ZrSi3C4 [Pm, #6] (external pressure of 3 GPa) was studied in PBEsol, where its unit-cell edge length a equals 5.490 angstrom, its unit cell dimension b equals 2.762 angstrom, its c equals 7.042 angstrom, its D_calc equals 3.739 g/cm3 and its mean NN distance equals 1.786 angstrom.
the Fe-Pt-Ni compound FePt2Ni [P4/mmm, #123] was studied in PBE, where its degree of spin polarisation around E_F equals -53.94 %, its maximum site-projected spin moment equals 3.178 μ_B, its unscreened plasma energy averaged over polarisation directions equals 5.917 eV, its ħω_p,ab equals 6.062 eV, its Drude plasma frequency for light polarized along c equals 5.614 eV and its orientation-averaged ρλ product equals 8.502 10⁻¹⁶ Ω m².
RuNiGeSi [P4mm, #99] was studied in MACE-MPA-0 (machine-learned potential), where its G_VRH equals 38.40 GPa, its Young's modulus (Voigt–Reuss–Hill average) equals 107.7 GPa, its elastic constant C11 equals 319.9 GPa, its elastic constant C12 equals 138.6 GPa, its elastic constant C13 equals 150.7 GPa and its elastic constant C33 equals 193.8 GPa.
VPd3Ni2SiGe2 [Pm, #6] (+1.2% (001) biaxial strain) was studied in revPBE, where its DOS within ~0.2 eV of E_F equals 0.635 states/eV per atom, its degree of spin polarisation around E_F equals -14.79 % and its maximum site-projected spin moment equals 1.319 μ_B.